[r2SCAN+rVV10] SrLa2O4 (R-3m), (01-18) surface: surface formation energy = 1.02 J/m^2
[r2SCAN meta-GGA] tetragonal GaSr10Ge5 (112) surface (I422, #97): surface formation energy = 0.58 J/m^2
[r2SCAN meta-GGA] monoclinic Al2Ni10Y5 (310) surface (Cm, #8), NM calculation: surface formation energy = 1.58 J/m^2
[r2SCAN meta-GGA] cubic Ga12PdY4 (111) surface (Im-3m, #229): surface formation energy = 1.14 J/m^2
[r2SCAN meta-GGA] Li8Mg3Zn3S10 (Pmm2), (100) surface: surface formation energy = 0.61 J/m^2
[r2SCAN meta-GGA] hexagonal FeLiO2 (10-12) surface (P6_3mc, #186): surface formation energy = 1.01 J/m^2
[r2SCAN meta-GGA] tetragonal SiSe2 (110) surface (I-42d, #122): surface formation energy = 0.54 J/m^2
[r2SCAN meta-GGA] hexagonal CuSe (0001) surface (P6_3mc, #186): surface formation energy = 0.35 J/m^2